DFT results

| Crystal | Functional | Remark | Result |
|---|---|---|---|
| gas-phase reaction ZnMe(NiPr2) → ZnMe + NiPr2 | a collision-limit estimate on ωB97M(2)//PBE0-D3(BJ) | not checked against measurements | upper-limit estimate of log10(k_∞ / s⁻¹) at T = 200 °C -16.0; upper-limit estimate of log10(k_∞ / s⁻¹) at T = 300 °C -9.9; upper-limit estimate of log10(k_∞ / s⁻¹) at T = 400 °C -5.7 |
| gas-phase reaction C6H6 → cyclo[CCHCHCHCHCH] + H | ωB97M-V//PBE0-D3(BJ) | - | enthalpy change for the reaction at 298 K 474.0 kJ mol⁻¹ |